Calculations on the intermediate in the aqueous cleavage of the Si-N bond of Si(NH2)3-NH2 (a cluster model of silicon nitride) by H2SO4 (3 further explicit waters, etchant at 1 mol/L, its parts already together, associative path; at this point: adduct) with B3LYP-D4/C-PCM yield a length of the Si–N bond to the leaving group of 1.965 Å, a Si–O distance to the incoming group of 1.718 Å and an angle between the newly bound group and the leaving group at the reaction center of 87 °. With HSE06 on r2SCAN+rVV10 geometries, we obtain for the 180° domain wall on (31-40) in wurtzite InN (an IDB* with a kink every 3½ cells, whose step moves those kinks, at +4% biaxial strain across the polar axis) (remark: not checked against measurements) a domain wall formation energy per unit area of 174.9 mJ/m² and a ΔE‡ for a one-step displacement of the whole domain wall, per wall area of 63.3 mJ/m². Calculations on the reaction tBuCOOH → O2CtBu* + H* (by O-H scission, opening one of the surface's Si-O bonds; tBuCOOH = pivalic acid) on amorphous SiO2 film surface with an areal OH density of 4.1/nm² (1.45 nm² cell, gas at 10 Pa) with transition-state theory on optB88-vdW//r2SCAN+rVV10 (remark: r2SCAN+rVV10 missed its lab check on sticking probabilities; one patch of a glass that a learned potential made; the slab has a lower form; with estimated vibrations) yield a log10 of the rate constant from the adsorbed state in s⁻¹ at 250 °C of -1.4. With r2SCAN-D4/SMD//B3LYP-D4 with no outer waters and a literature proton hydration energy, we obtain for the aqueous half-reaction [Cu(N2H4)(H2O)5]²⁺ + e⁻ ⇌ [Cu(N2H4)(H2O)2]⁺ + 3 H2O (ligand, in any protonation state: hydrazine) (remark: the same calculation in ωB97M-V/SMD missed its lab check; the method's mean absolute error on like measurements is 0.26 V) a standard half-cell reduction potential versus SHE of 0.23 V. With PBEsol on r2SCAN+rVV10 geometries, we obtain for a Pca2_1 HfO2 (111) slab in vacuum (2 cation layers) (polar axis c, 1×2 cell, with 1 × (O²⁻ added on the positive face and O²⁻ taken off on the negative face) per 90 Å² cell, faces named by its polarization as cut) (remark: not checked against measurements; the film left that phase as it relaxed, and what it became depends on the search) a surface excess energy per unit area relative to the parent crystal, averaged over both sides of 1.278 J/m², a total energy relative to the bulk m-phase (P21/c) of 955.5 meV per cation, a surface charge-pair formation energy E_f with respect to the clean film (per pair, negative when favoured) of -0.068 eV and a vacuum level difference between the polar faces (positive minus negative) of -0.46 eV. With RPBE//rev-vdW-DF2, we obtain for CH3CH(a) → CH3(a) + CH(a), NiSi(111), Ni/Si termination (remark: not checked against measurements) a ΔE_rxn (species adsorbed separately) of -0.43 eV. With rev-vdW-DF2, we obtain for the elementary step *RhCl3 + *H → *RhCl2 + *HCl on the Si-terminated RhSi(011) surface (MnP structure, b < a < c) (remark: this method puts whole depositions too far uphill) a ΔE_rxn (species adsorbed separately) of 0.45 eV. With rev-vdW-DF2, we obtain for the reaction SiHN(C(CH3)(NCH(CH3)2))(CH(CH3)2)* → SiN(C(CH3)(NCH(CH3)2))(CH(CH3)2)* + H* on Si-terminated CoSi2(111) a stretched Si-H bond length in the TS geometry (bond breaking) of 1.76 Å, a magnitude of the imaginary frequency at the transition state in the rigid-slab approximation of 345 1/cm, a q_Bader(ads) at the TS of -0.36 e and a ΔZPE‡ (forward) of -0.06 eV. With rev-vdW-DF2, we obtain for SiO adsorbed on Al-terminated Al3Ti(110) (remark: this method missed its lab check; some starts fell apart, so it may be short-lived) an adsorption energy (negative values indicate binding) of -2.56 eV and a formation energy taking H2O(g), SiH4(g) and H2(g) as reference states of -1.25 eV. Calculations on the etch reaction CoCl2(s) + 2 THF(g) → CoCl2(THF)2(g) of CoCl2 bulk phase (space group R-3m) with HSE06-D3(BJ)//r2SCAN+rVV10 (remark: only r2SCAN+rVV10 has a lab check's verdict) yield an overall ΔE per removed atom of 0.39 eV. With r2SCAN+rVV10, we obtain for BCl3 on 1 ML H-capped Si(110) (one H atop each top Si) (coverage 0.80 per nm², intact) a net Bader charge of the adsorbate of -0.01 e and a vacuum energy level shift on adsorption of 0.02 eV. With r2SCAN, we obtain for hexagonal tantalum nitride TaN(11-22) surface (space group No. 187) (WC-type structure, 15.4 Å slab, relaxed in the 1×1 cell, cut between atomic planes 1.03 Å apart, with Ta and N outermost on both sides, for the outermost N atom) a vertical shift from the bulk lattice site (positive towards the vacuum) of -0.03 Å, a displacement parallel to the surface from the ideal bulk site of 0.23 Å, a Bader effective charge Q of -1.59 e and a closest N-Ta contact of 1.974 Å. With r2SCAN+rVV10, we obtain for wurtzite AlN with La on 16.7% of the cation sites ((0001) film at 0% biaxial strain, one quasi-random Al40La8N48 cell, single domain) (remark: this method missed its lab check) a d33,eff of a clamped film along the film normal of 3.78 pm/V. With RPBE//r2SCAN+rVV10, we obtain for the removal of one surface atom as H2O(g) on initially bare rutile TiO2(110) surface at HBr coverage of 7.8 nm⁻² (1.15 nm² cell) (remark: not checked against measurements; an upper bound; sensitive to the slab's thickness) a removal energy at the easiest site found, with any ligands taken from the surface of 0.45 eV. Calculations on a N(i) center in cubic C (space group No. 227) (charge +1) with PBEsol (remark: from a small supercell, whose images affect the defect strongly) yield a shortest N–C interatomic distance of 1.26 Å and a distance from N to each of its 2nd to 3rd closest C neighbors of 1.39 Å. Calculations on an isolated neutral O–Mg atom pair (lowest electronic state found, spin-unrestricted) with scalar-relativistic r2SCAN yield a difference between the numbers of majority- and minority-spin electrons at 0.35 Å of 0.00, a difference between the numbers of majority- and minority-spin electrons at 0.4 Å of 0.00, a difference between the numbers of majority- and minority-spin electrons at 0.45 Å of 0.00, a difference between the numbers of majority- and minority-spin electrons at 0.5 Å of 0.00, a difference between the numbers of majority- and minority-spin electrons at 0.6 Å of 0.00 and a difference between the numbers of majority- and minority-spin electrons at 0.7 Å of 0.00. With rev-vdW-DF2, we obtain for the formation of cyclo[CH(SiH2)CHCHCHCH]* and H* from cyclo[CH(SiH3)CHCHCHCH]* on the Si termination of tetragonal MoSi2(112) (remark: this method missed its lab check) an ETS − EIS, with the adsorbed reactant as initial state of 1.12 eV and a transition-state level on the energy profile, with the gas-phase reactant as zero of -0.59 eV. Calculations on a N adatom on Al(111) with RPBE (remark: the same calculation in r2SCAN+rVV10 missed its lab check on barriers) yield a hopping diffusion barrier E_hop along the lowest-barrier direction of 0.790 eV. With CCSD(T)//ωB97X-D3(BJ), we obtain for the reaction NbFCl(g) + e⁻ → NbCl⁺(g) + F(g) + 2e⁻ (remark: not checked against measurements) a thermochemical threshold at 0 K of 13.71 eV. Calculations on the dissociation of adsorbed CH3N(C)CH2 into adsorbed CH3N(C)CH and H on W(110) with r2SCAN+rVV10//rev-vdW-DF2 (remark: not checked against measurements) yield a ΔE_rxn (species adsorbed separately) of -0.63 eV. Calculations on the gas-phase dissociative electron attachment e⁻ + ScCl2I → ScCl2 + I⁻ with B2GP-PLYP-D3(BJ)//ωB97X-D3(BJ) (remark: not checked against measurements) yield a thermochemical threshold at 0 K of 0.99 eV. Calculations on the gas-phase dissociation ZnCl(OtBu) → Zn(OtBu) + Cl with PBE0-D3(BJ)//ωB97X-D3(BJ) (remark: not checked against measurements) yield a BDE at 0 K of 4.44 eV. With optB88-vdW//rev-vdW-DF2, we obtain for the reaction MoO2Cl2* + Si* → MoO2Cl* + SiCl* on Mo(110) precovered with 10.7 Si per nm² (1.12 nm² cell) (remark: the same calculation in rev-vdW-DF2 missed its lab check on clean surfaces' barriers; an adsorbed state may be short-lived; the surface itself rearranges) an activation energy relative to the separately adsorbed reactants of 0.83 eV. Calculations on a single Ir adatom on the Ir_0.75Au_0.25 surface alloy on Ir(111) (alloyed in the top layer only) with PBEsol (remark: not checked against measurements; the added element's arrangement is assumed) yield a hopping diffusion barrier E_hop along the lowest-barrier direction of 1.429 eV and an exchange diffusion barrier with a surface atom of 1.530 eV.